First-principles data

Calculations on a (110) film of HfZrAg2 (about 7 Å thick, with Ti for the outermost Zr) with DFT-HSE06 yield a calculated band gap of 0.00 eV.
Calculations on YZrN2 [R-3m] with WC yield a density of states within about 0.2 eV of the Fermi level of 0.240 states/eV per atom and a mean Fermi velocity of 8.182 10⁵ m/s.
With HSE03, we obtain for BiSb<sub>3</sub>Se<sub>4</sub>Te<sub>2</sub> [Cm, monoclinic] a calculated smallest direct gap of 0.913 eV.
With DFT-PBEsol, we obtain for a (100) film of InCaN (about 11 Å thick (on the ordered crystal's own axes), with Tl for the outermost In) a density of states within about 0.2 eV of the Fermi level of 0.189 states/eV per atom.
Calculations on a neutral Ag vacancy in ScAgZrS4 [Imma] (28-atom cell, from the pure elements) with PET-OMAD-S (machine-learned potential) yield a defect formation energy of 0.97 eV.
Calculations on Ag<sub>2</sub>Pd [Pnma, orthorhombic] with DFT-r2SCAN yield a density of states within about 0.4 eV of the Fermi level of 0.315 states/eV per atom.
With r²SCAN+SOC, we obtain for a sheet of SnSbTe3 [P21/m] (1 layer) a work function of 4.91 eV.
With DFT-r2SCAN, we obtain for the (010) Zn<sub>2</sub>MgSe<sub>2</sub>Te surface [Cm, monoclinic] (4.2 Å film) a calculated smallest direct gap of 3.140 eV.
Calculations on a sheet of Pb<sub>2</sub>MgI<sub>6</sub> [C2/m, monoclinic] (2 layers) with HSE06+D3 yield a calculated band gap of 3.27 eV.
With M06-SX, we obtain for the point defect Pb<sub>In</sub> (site 3 of 3) in In<sub>3</sub>Au<sub>2</sub>Sb [P-4m2, tetragonal] (16.7% Pb) a density of states within about 0.4 eV of the Fermi level of 0.289 states/eV per atom.
With AM05, we obtain for the neutral point defect Va<sub>Ir</sub> (site 4 of 4) in Ir<sub>9</sub>Ta<sub>2</sub>Zr [P4/mmm, tetragonal] (24-atom cell) a density of states within about 0.4 eV of the Fermi level of 0.622 states/eV per atom.
With DFT-HSE06, we obtain for the (100) Au<sub>6</sub>RhZr<sub>2</sub> surface [C2/m, monoclinic] (12.0 Å film) (remark: doubtful: it includes the strain energy of another functional's geometry) a surface energy of 1.32 J/m².
With r²SCAN+rVV10, we obtain for a neutral vanadium self-interstitial in VMo<sub>3</sub>Te<sub>8</sub> [Pmm2, orthorhombic] (24-atom cell) (remark: doubtful: the result may have an error that comes from the set-up or the analysis) a largest shift of a host atom of 1.904 Å.
Calculations on AuPd<sub>2</sub>RhMg<sub>4</sub> [R-3m, rhombohedral] with DFT-PBEsol yield a volume of 15.6 Å³ per atom.
With DFT-PBEsol, we obtain for the (11-20) Hf<sub>3</sub>C<sub>2</sub> surface [R-3m, rhombohedral] (9.8 Å film) a work function of 3.30 eV.
Calculations on ScAgGa [P63/mmc] with DFT-HSE06 (remark: doubtful: it includes the strain energy of another functional's geometry) yield an energy of formation of -0.46 eV per atom.